Task: estimate the r2SCAN meta-GGA result for a Ga atom (bonded to 4 O; 3.16 Å from the defect) at an O vacancy (charge 0; the missing O was bonded to 1 In, 1 Ga and 1 Zn; nearest metals Ga at 1.7 Å, Zn at 1.7 Å, In at 2.9 Å, Ga at 3.1 Å and Ga at 3.2 Å) in amorphous In-Ga-Zn oxide (In:Ga:Zn = 1:2:1) (remark: not checked against measurements; a learned potential made the glass; includes a lasting rearrangement of the glass; with the core hole its sign may differ).
Answer: initial-state Ga 1s binding energy relative to the average for gallium in the defect-free film -0.24 eV and Ga 1s BE shift (initial state only, same atom, defective minus pristine) -0.06 eV